Nb₂Ru(112̄0) surface in P3̄m1, 4.5 Å film / PBEsol / E_vac − EF 4.37 eV
Ni₈Sn₂Sb(001) surface in Immm, 16.4 Å film / r2SCAN / E_vac − EF 4.53 eV